First-principles data

* Y$_{2}$MgMnC [P4/mmm, #123]: r2SCAN + spin-orbit coupling magnetic anisotropy constant -0.19 MJ/m³, magnetic anisotropy energy -0.12 meV per magnetic atom